Calculated properties

According to optB88-vdW, As substituting for Se (site 7 of 7) in Mg3Zn4Se7 (R3m) (1 in 21) (remark: doubtful: it includes the strain energy of another functional's geometry) has an energy of substitution of 3.0 eV.
According to LDA, a neutral H interstitial in Cs2PdH4 (cesium palladium hydride) (No. 136) (28-atom cell, from the pure elements) (remark: doubtful: it includes the strain energy of another functional's geometry) has a formation enthalpy of 0.5 eV.
According to PBEsol, WPd3Cu2 intermetallic (No. 123) has a calculated bandgap energy of 0.0 eV.
According to PBEsol, a neutral Ge interstitial in Ba2Ag4Sn3Ge (barium silver tin germanide) (No. 115) (30-atom cell, from the pure elements) has a formation enthalpy of 1.3 eV.